Computed values

r²SCAN+rVV10 predicts that the reaction C (adatom) + Si (top layer) → C (top layer) + Si (adatom) (an adatom's exchange into the top layer) on clean Si(001)-2×1 at an in-plane strain of −1.5% (periodic surface cell, 2.29 nm²) has a ZPE contribution to the activation energy of -0.03 eV and a ΔZPE of reaction of -0.01 eV. transition-state theory on r²SCAN+rVV10 gives the reaction O-H* + Zr(NMe2)4 → O-Zr(NMe2)3* + HNMe2 (Zr(NMe2)4 = tetrakis(dimethylamido)zirconium) at a full inhibitor layer of bis(dimethylamino)dimethylsilane (bound by SiMe2(NMe2)2 + H* → SiC4H12N* + C2H7N; 2.1 per nm²), less one molecule per cell, on amorphous SiO2 with 4.1×10¹⁴ OH/cm² (A = 1.45 nm², P = 10 Pa) (remark: not checked against measurements; an upper limit; one patch of a glass that a learned potential made; the reference layer relaxed to a lower form; the slab has a lower form; with estimated vibrations) a lg(r_net / s⁻¹) per site, competing pathways excluded, T = 150 °C of 4.2, a lg(r_net / s⁻¹) per site, competing pathways excluded, T = 250 °C of 4.1 and a lg(r_net / s⁻¹) per site, competing pathways excluded, T = 350 °C of 4.1. PBE0-D3(BJ) predicts that the gas-phase reaction Zr(NMe2)3(O2CH) → Zr(NMe2)3 + O2CH has a shortest Zr-O distance to the leaving ligand in the reactant of 2.275 Å, a d_max(Zr-O) to the leaving ligand in the reactant of 2.334 Å, a total WMBO to the leaving ligand of 0.64, an atoms-in-molecules (AIM) charge on the leaving ligand in the reactant of -0.79 e and a vertical electronic dissociation energy (unrelaxed fragments) of 584 kJ/mol. harmonic transition-state theory on rev-vdW-DF2 gives the reaction CH2N* → HCN* + H* on Si-terminated CoSi2(111) (remark: this method missed its lab check on barriers) a log10(k_1/s⁻¹), forward step, T = 200 °C of 1.5, a log10(k_1/s⁻¹), forward step, T = 300 °C of 3.5, a log10(k_1/s⁻¹), forward step, T = 400 °C of 4.9 and a base-10 logarithm of the per-site reverse rate constant in s⁻¹ at 300 °C and unit coverages of 4.6. HSE06 (relaxed in HSE06) gives F occupying the oxygen site in a-InGaZnO4 (O site with Ga–O = 1.86 Å, Zn–O = 1.97 Å and In–O = 2.21 Å before defect formation) (remark: a learned potential made the glass; not checked against measurements; one site in one model) an energy of reaction of ½F2 with the oxygen vacancy of charge 0 to give a filled site of charge +1 (Fermi level at the bottom of the conduction band, negative if energetically favourable) of -4.49 eV and an energy of reaction of ½F2 with the oxygen vacancy of charge +2 to give a filled site of charge +1 (Fermi level at the bottom of the conduction band, negative if energetically favourable) of -4.71 eV. HSE06-D3(BJ)//r²SCAN+rVV10 gives the reaction Hf(NMe3)2* + 4 Cl* → Hf vacancy + HfCl4(NMe3)2(g) at a top Hf atom (originally bonded to 4 O and 3 Cl) on surface-chlorinated monoclinic HfO2(-111) (Cl coverage: 9.2 atoms/nm²) (1.31 nm^2 surface supercell) (remark: not checked against measurements; a state may be metastable; includes the strain of a crowded layer; may include a rearrangement of the surface) a desorption energy of the etching product of 1.88 eV. r²SCAN+rVV10 gives single K atom on freestanding 1T-PtSe2 monolayer with one Se vacancy in the top Se layer (at the site where it settles coming from above, 47 atoms per repeat unit of the sheet) a HOMO energy relative to the vacuum level on the atom's side of -4.41 eV and a LUMO energy referenced to vacuum at the atom-bearing face of -4.06 eV. ωB97M-V//ωB97X-D3(BJ) gives OH⁻ formation via N atom loss upon electron attachment to gas-phase N(OH) (remark: not checked against measurements) a thermodynamic threshold (T = 0 K) of 1.44 eV. PBEsol predicts that a kink in a close-packed, triangular-microfaceted step of type B bounding the (111) terrace of Cu (Fm-3m, no. 225) (non-reconstructed (9 11 5) vicinal model, 6.3 Å between kinks, 7.3 Å terraces, Cu site with CN = 10 for r_cut = 3.03 Å) has a displacement u_⊥ from the bulk lattice site (normal to the vicinal plane, positive outwards) of 0.03 Å, a mean bond-length relaxation (d − d_bulk)/d_bulk of -0.3 % and a centroid of the occupied d-projected DOS with respect to E_F of -2.69 eV. r²SCAN-D4/SMD//B3LYP-D4 predicts that the aqueous cleavage of the Si-N bond of Si(NHSiH3)2F-NHSiH3 (a cluster model of silicon nitride) by OH⁻ (3 further explicit waters, etchant at 1 mol/L, associative path) (remark: this method missed its lab check; ωB97M-V's Si-N barriers are far below those from measured etch rates) has a ΔG‡ at 25 °C (maximum rise in G from the reactants or any prior minimum) of 46.4 kJ/mol and a log10 of the per-bond transition state theory rate in s⁻¹ at 25 °C in 1 M etchant of 4.7. rev-vdW-DF2//r²SCAN+rVV10 gives the removal of one surface atom as PtBr4(g) on initially bare Pt(111), after adsorbing 15.0 Br per nm² (0.80 nm² cell) (remark: not checked against measurements; a rebuilt layer, which a real surface needn't reach; an upper bound) a removal energy at the easiest site found, with any ligands taken from the surface of 2.81 eV. transition-state theory on r²SCAN+rVV10 predicts that the reaction [CH3S]* + Ru(EtCp)2 → EtCp* + [CH3S]Ru(EtCp) (Ru(EtCp)2 = bis(ethylcyclopentadienyl)ruthenium) at a full inhibitor layer of methanethiol (bound by MeSH → CH3S* + ½ H2; 6.2 per nm²), less one molecule per cell, on bare TiN(100) slab (A = 1.78 nm², P = 10 Pa) (remark: not checked against measurements; no saddle was found; the products lie above the transition state; with estimated vibrations) has a lg(r_net / s⁻¹) per site, competing pathways excluded, T = 150 °C of -43.5, a lg(r_net / s⁻¹) per site, competing pathways excluded, T = 250 °C of -34.6 and a lg(r_net / s⁻¹) per site, competing pathways excluded, T = 350 °C of -28.6.